DFT results

With MACE-MPA-0 (machine-learned potential), we obtain for the (0 1 0) face of Ag1 Te1 Tl1 [No. 62] (7.3 Å thick film) a surface energy of 0.17 J/m².
Calculations on the (10$\bar{1}$0) face of 6H-zinc sulfide (7.8 Å thick film) with r2SCAN yield a surface energy of 0.89 J/m².
Calculations on the (100) surface of HfNiSi2 [Pmn21] (7.7 Å film) with PBEsol (remark: doubtful: it includes the strain energy of another functional's geometry) yield a surface energy of 1.62 J/m².
Calculations on the (1 1 0) face of Ge1 Ir1 Ru1 Si1 [No. 99] (10.3 Å thick film) with SevenNet-0 (machine-learned potential) yield a surface energy of 0.97 J/m².
Calculations on the (010) surface of NbW4 [Fmmm] (4.5 Å film) with PBE (remark: doubtful: it includes the strain energy of another functional's geometry) yield a surface energy of 3.17 J/m².
With PBE, we obtain for the (0 0 1) face of rock-salt niobium carbide (8.9 Å thick film) (remark: doubtful: it includes the strain energy of another functional's geometry) a surface energy of 1.30 J/m². In the lab, NbC (Fm-3m) shows a mean surface energy of 2.35 J/m².
With PET-OMAD-S (machine-learned potential), we obtain for the (0 0 1) face of orthorhombic sodium tantalate [No. 62] (8.3 Å thick film) a surface energy of 1.27 J/m².
Calculations on the (1 1 0) face of potassium chloride (15.8 Å thick film) with r2SCAN yield a surface energy of 0.30 J/m². Experiment gives KCl (Fm-3m) a surface energy of 0.11 J/m² (298 K).
Calculations on the (11$\bar{2}$0) face of Li1 Mg7 [No. 187] (6.3 Å thick film) with PBEsol yield a surface energy of 0.79 J/m².
With PBEsol, we obtain for the (1 1 0) face of rock-salt tin selenide (8.4 Å thick film) a surface energy of 0.32 J/m².
With PBEsol, we obtain for the (100) surface of MgZn2O3 [C2] (9.7 Å film) a surface energy of 1.22 J/m².
Calculations on the (0001) face of α-quartz silica (16.4 Å thick film) with PW91 (remark: doubtful: it includes the strain energy of another functional's geometry) yield a surface energy of 2.25 J/m². In the lab, SiO2 (quartz, P3121) shows a mean surface energy of 0.78 J/m² (powder).
Calculations on the (11-20) surface of wurtzite MgTe [P63mc] (6.8 Å film) with PET-MAD-S 1.6 (machine-learned potential) yield a surface energy of 0.37 J/m².
With PBEsol, we obtain for the (1 1 0) face of zinc selenide (8.1 Å thick film) a surface energy of 0.41 J/m². Experiment gives it a surface energy of 0.6 J/m² ((110) face, fracture energy, fracture experiments).
With PBEsol, we obtain for the (1 1 0) face of Ag1 As1 I1 P1 [No. 25] (5.5 Å thick film) a surface energy of 0.10 J/m².
With PBEsol, we obtain for the (11$\bar{2}$0) face of C1 N1 Nb1 Ti1 [No. 160] (9.2 Å thick film) a surface energy of 3.09 J/m².